Simulation summary

Q: What does optB86b-vdW on r2SCAN geometries give for Ga migration by the vacancy mechanism in Mo2C in Pbcn (on Mo's site, paired with a vacancy of Mo, axes a < c < b, rich limits set by the pure elements or spontaneous vacancies, ignoring other compounds) (remark: the same calculation in r2SCAN missed its lab check; diffusion in real samples may be far faster)?
A: The Q with thermal equilibrium vacancies (Mo-rich limit) is 5.24 eV and the Q with thermal equilibrium vacancies (C-rich limit) is 4.96 eV.

Task: estimate the r2SCAN+rVV10 result for the removal of one surface atom as SiO(g) on reconstructed clean C54-TiSi₂(001) after adsorption of 3.8 O per nm² (1.57 nm² slab cell) (remark: not checked against measurements; a rebuilt layer, which a real surface needn't reach; an upper bound).
Answer: removal energy at the easiest site found, with any ligands taken from the surface 4.17 eV

Q: What does DD-PBE0 on HSE06 geometries give for a La–N defect pair (La_{Zr}–N_{O}) in zirconium silicate in No. 141 (charge +1, spin 1/2, about C1 symmetry, nucleus: O with 1 Si at 1.61 Å, 1 Zr at 2.17 Å and 1 La at 2.29 Å, 4.84 Å from the atom with the most spin) (remark: a lower, rearranged state exists)?
A: The isotropic hyperfine parameter a for ¹⁷O is -3.89 MHz, the A_dip(¹⁷O) (A∥ = A_iso + 2A_dip) is -0.97 MHz, the ¹⁷O quadrupole coupling constant is -2.84 MHz and the site spin magnetisation (Voronoi-cell integration) is 0.005 electrons.

Task: estimate the r2SCAN+rVV10 result for the etch step (*Si)3SiBr + Cl(g) → Si-Cl-Si, with the radical bridging the two atoms whose bond has parted (Cl• breaking the Si-Si back bond) on Si(111), with one Br on each top Si atom (1.15 nm² cell) (remark: the saddle covers only a later part of the step; without the halogen atom's spin-orbit coupling).
Answer: ZPE correction to the transition-state energy (vs. separated reactants) 0.00 eV

Task: estimate the harmonic transition-state theory on r2SCAN+rVV10//rev-vdW-DF2 result for adsorbed Al(C₂H₅)₂I → adsorbed Al(C₂H₅)₂ + adsorbed I on θ-CuAl₂(101) with Al/Cu termination (remark: the same calculation in rev-vdW-DF2 missed its lab check on barriers; no saddle was found on the path).
Answer: log10 of the reverse reaction rate per site in s⁻¹ at unit coverages and 300 °C 13.1 and log10 of the reactive sticking coefficient at 300 °C 0.0

Q: What does r2SCAN+rVV10 give for the ligand transfer F* + SnCl4 → Cl* + SnFCl3, which hands Cl to the added Zr atom (originally bonded to 6 F) on β-ZrF₄(100) with one extra ZrF₄ unit (1.54 nm² slab cell) (remark: the saddle may be that of another motion)?
A: The Bader atomic charge of the reacting zirconium atom in the transition-state structure is 2.77 e, the Bader atomic charge of the reacting fluorine atom in the transition-state structure is -0.75 e, the Bader atomic charge of the reacting tin atom in the transition-state structure is 2.31 e and the Bader atomic charge of the reacting chlorine atom in the transition-state structure is -0.58 e.

Q: What does LAK on r2SCAN geometries give for a Ga atom (neighbours O at 1.85, 1.92, 1.92, 1.94 and 2.02 Å; nearest metal Ga at 2.88 Å; 4.95 Å from the defect) at an O vacancy with one H 2.3 Å away (charge 0; as H on metal; the missing O was bonded to 3 Ga; the metals nearest to the vacant site are Ga at 1.8 Å, Ga at 2.0 Å, Ga at 2.2 Å, Ga at 3.1 Å and Zn at 3.4 Å) in a-GaZnO (Ga:Zn = 5:1) (remark: not checked against measurements; a learned potential made the glass; the isotropic part lacks core polarization; this form is never the stable one in HSE06)?
A: The ⁶⁹Ga isotropic HFC constant is 60.2 MHz, the principal ⁶⁹Ga hyperfine coupling constant of smallest magnitude is 58.0 MHz, the ⁶⁹Ga HFC tensor principal value of intermediate magnitude is 58.2 MHz and the largest-magnitude principal component of the gallium-69 hyperfine interaction is 64.2 MHz.

Q: What does DFT-HSE06 give for a Re dopant on an Al site in Al₇BN₈ in No. 8 (ordered alloy, Wyckoff position 4b, coordinated by 4 N at an average distance of 1.90 Å)?
A: The minimum Re–N interatomic distance in charge state -2 is 2.05 Å, the distance of the Re atom from the lattice site, charge -2 is 0.46 Å, the minimum Re–N interatomic distance in charge state -3 is 2.13 Å and the distance of the Re atom from the lattice site, charge -3 is 0.58 Å.

Task: estimate the PBEsol (partly with r2SCAN force constants) + T-matrix and Boltzmann transport result for B in an interstitial position in zinc-blende gallium arsenide (charge state -1, free-carrier scattering neglected) (remark: the same calculation in r2SCAN missed its lab check on dopants that give free carriers; the defect's scattering is probably a little low; from a small supercell, whose images affect the defect strongly).
Answer: 300 K lattice thermal conductivity at a defect density of 1E17 cm-3 35.8 W m-1 K-1, lattice thermal conductivity κ_L (300 K, 1e18 defects/cm³) 34.5 W m-1 K-1, lattice thermal conductivity at 300 K for a defect concentration of 1 × 10¹⁹ cm⁻³ 26.9 W m-1 K-1, lattice thermal conductivity at 300 K for a defect concentration of 1 × 10²⁰ cm⁻³ 13.2 W m-1 K-1 and k_L (300 K, defect conc. 1e21 cm⁻³) 4.84 W m-1 K-1

Task: estimate the DFT-r2SCAN result for Al on La's site next to interstitial H in hexagonal La2O3 in P-3m1 (charge -1, Cs symmetry, local vibrational mode: the 3rd highest of 7).
Answer: kinetic energy distribution (KED) fraction for the H atom in the defect 0.83, mode kinetic energy fraction on O at 1.78 Å from the defect's Al 0.06, kinetic energy distribution (KED) fraction for the Al atom in the defect 0.02 and vibration angle of the defect's H atom with respect to the c-axis 21 degrees

Task: estimate the DFT-PBEsol result for the band of the rock of CH3 bonded to N (the 2nd highest in wavenumber of 3 such; 3 modes per cell) at the reacting site after the step Mg-O-H* + Hf(NMe2)4 → Mg-O-Hf(NMe2)3* + HNMe2 (earlier: MgCp2 binds at O-H and loses Cp as CpH, then H2O replaces the grafted group's Cp with OH, releasing CpH) on hydroxylated (101) face of α-cristobalite SiO₂ with 4.9 OH nm⁻² present as single silanols (1.6 nm² per periodic cell) (remark: such values missed their lab check in r2SCAN+rVV10; the product may have lower forms).
Answer: harmonic vibrational frequency (intensity-weighted average) 1107 cm⁻¹

Task: estimate the BEEF-vdW on rev-vdW-DF2 geometries result for an ordered monolayer of the carboxylic acid C19H38O2 (R-COOH → RCOO* + ½ H2, R = octadecyl) on bare Re(0001) substrate (molecular coverage 5.08 nm⁻², 1 per periodic cell) (remark: this kind of calculation missed its lab check; such changes were mostly too negative).
Answer: work function difference (coated minus uncoated) -1.72 eV

Q: What does r2SCAN+rVV10 give for a bilayer heterojunction with a PtSe₂ top layer and a polar CuBiP₂Se₆ bottom layer (√3×√3 on 1×1 cells, rotated by 30°, the polar layer strained to fit) (remark: not checked against measurements)?
A: The biaxial lattice strain on CuBiP₂Se₆ is -2.62 %, the size of the electrostatic potential jump across an isolated CuBiP₂Se₆ layer strained to this lattice is 0.306 V and the biaxial lattice strain on PtSe₂ is 0.00 %.

Q: What does HISS give for a twofold-coordinated N with a dangling bond (bonded to two Si) near Si₃N₄/GaN interfaces on polar GaN faces (interface 2, GaN (0001̄) (N face)/amorphous Si₃N₄, d = 4.6 Å into the Si₃N₄) (remark: one site in one model; the same calculation in HSE06 missed its lab check)?
A: The energy of the 0/-1 transition level relative to the valence-band edge of GaN is 1.74 eV.

Task: estimate the rev-vdW-DF2 result for the transition state for diffusion of F into the Mo(100) surface (the most weakly bound atom of an adsorbed layer of 10.1 F atoms/nm² (8 per cell), with the others left on the surface, between its most stable site up to 2.15 Å deep and that 2.15 to 4.3 Å deep).
Answer: perpendicular height of fluorine measured from the outermost atoms of the clean surface -2.61 Å, r(F–nearest Mo) 2.02 Å, minimum separation between this F and the remaining F adatoms 5.25 Å and q_Bader(F) -0.81 e

Task: estimate the LAK on r2SCAN geometries result for a Zn atom (bonded to 5 O; to 6 O without the defect; 2.73 Å from the defect) at interstitial H (charge +1; as a hydroxyl; nearest metals Ga at 2.4 Å, Ga at 2.4 Å, Zn at 2.6 Å, Zn at 2.7 Å and In at 2.8 Å) in amorphous In-Ga-Zn-O (In:Ga:Zn = 1:2:1) (remark: such values missed their lab check; a learned potential made the glass).
Answer: ⁶⁷Zn quadrupolar coupling constant C_Q -19.8 MHz

Q: What does r2SCAN+rVV10 give for the reaction SnH2* → SnH* + H* (decomposition of an adsorbed fragment; the group's H moves to a surface Ge atom that is bonded to its site) bridging neighbouring atoms of two dimers in one row (Ge and Ge) on otherwise adsorbate-free Si(001)(2×1) whose topmost atomic layer is Ge (A_cell = 2.36 nm²) (remark: its k-points omit Γ, so the gap may be too wide; the reference surface relaxed to a lower form)?
A: The E_HOMO (slab, vs. vacuum, before reaction) is -5.21 eV and the lowest unoccupied energy level of the starting slab with respect to vacuum is -4.41 eV.

Task: estimate the HSE06 ΔSCF on r2SCAN+rVV10 geometries result for a surface O atom (bonded to 2 Ta, and to Hf of the adsorbate; 1.9 Å below the adsorbate-free surface's top heavy atom) beside the adsorbed product of the step O-H* + O-Hf(NMe2)3* → (O)2Hf(NMe2)2* + HNMe2 (earlier: Hf(NMe2)4 binds at O-H and loses NMe2 as HNMe2) on amorphous Ta2O5 with 4.7 OH per nm² (coverage 0.79 per nm²) (remark: its lab check passed, but had no case like this; one small patch, and a learned potential made the glass; the surface is metastable, as it has a lower form; the product may have lower forms).
Answer: O 1s binding energy (referenced to the vacuum level of the adsorbate-free surface, calibrated to one measured line) 535.30 eV and oxygen 1s core-electron binding energy shift (ΔCEBE) from the same level in the substrate -0.02 eV

Task: estimate the optB88-vdW//rev-vdW-DF2 result for the reaction MoF5* → MoF4* + F* on Si-terminated tetragonal MoSi2(112) precovered with 6.5 CH3 per nm² (1.24 nm² cell) (remark: the same calculation in rev-vdW-DF2 missed its lab check on clean surfaces' barriers; the surface itself rearranges; the layer rearranges into a higher form than its reference, and a lower one may exist; the layer has a lower arrangement that the search missed; the saddle has no imaginary mode on a rigid slab; may include a further rebuilding of the surface).
Answer: E_a from the adsorbed reactant 0.28 eV

Task: estimate the ωB97M-V/SMD//B3LYP-D4 result for the aqueous cleavage of the Si-O bond of Si(OH)2F-OSi(OH)3 (a cluster model of SiO2) by water (no further explicit waters, etchant at 1 mol/L, associative path) (remark: this method missed its lab check).
Answer: Gibbs energy of activation at 25 °C taken as the largest increase from the reactants or any preceding minimum 127.2 kJ/mol and log10 of the Eyring rate constant per bond (s⁻¹) in pure water at 25 °C -9.5

Task: estimate the r2SCAN ΔSCF result for a La–vacancy defect pair (La_{Al}–V_{O}) in sapphire (alumina) (charge +2, atom: Al with 5 O at 1.75 to 1.94 Å, 2.2 Å from the defect) (remark: such values missed their lab check, which had only other elements).
Answer: Al 2p core-level binding energy shift from the defect-free crystal 0.87 eV, initial-state component of the aluminum 2p XPS chemical shift, referenced to the defect-free host 0.95 eV and screening contribution to the Al 2p binding-energy shift with respect to the pristine crystal -0.08 eV

Task: estimate the DFT-r2SCAN result for dissolved Pd in MoC in P-6m2 (rich limits set by the pure elements or spontaneous vacancies, ignoring other compounds) (remark: this method missed its lab check).
Answer: activation energy for Mo-vacancy-mediated diffusion at equilibrium under Mo-rich conditions, referenced to the most stable site 8.37 eV and equilibrium activation energy for diffusion by the Mo vacancy mechanism, relative to its most stable site (C-rich limit) 7.95 eV

Task: estimate the rev-vdW-DF2 on rescaled r2SCAN+rVV10 geometries result for brittle cleavage parallel to the (0001) crystallographic plane of hafnium disulfide in No. 164 (1T polytype, cleaved between atomic planes 3.00 Å apart, S-terminated on both sides) (remark: not checked against measurements).
Answer: relaxed W_sep (1×1 cell, total for the two surfaces) 0.321 J/m², unrelaxed work of separation (both surfaces combined) 0.321 J/m² and peak traction for rigid separation, estimated at the r2SCAN+rVV10 peak opening 1.60 GPa

Q: What does HISS give for an N vacancy near the interface of SiO2 on Si3N4 (model 2) (site in the amorphous Si₃N₄ film, 2.2 Å off interface 2, CN = 3 (Si)) (remark: one site in one model; a metastable level in HSE06; the glass itself may hold the carrier; the defect moves or rebonds away from this site; the same calculation in HSE06 missed its lab check)?
A: The ε(-2/-3) − E_VBM, a-Si₃N₄ is 4.76 eV.